W at the coincidence interface of Mo(110) with O-terminated α-quartz SiO2(0001), most stable site, one solute atom per 1.19 nm², matched at 17:6 surface cells, rotated by 4.7°, SiO2 strained by -0.9% and -4.3% by DFT-r2SCAN (remark: an idealized interface, with no sites tried inside the SiO2; the partner has distorted) → shortest W-Mo distance from the solute 2.72 Å, Bader charge of the W solute -0.12 e, Voronoi volume of the W solute 15.5 Å³
tungsten solute at the Σ9 (114)[1-10] coincidence-site-lattice symmetric tilt boundary in bcc molybdenum, most stable site, solute coverage of 1 atom per 0.84 nm² by DFT-r2SCAN → shortest W-Mo distance from the solute 2.69 Å, Bader charge of the W solute -0.12 e, Voronoi volume of the W solute 15.7 Å³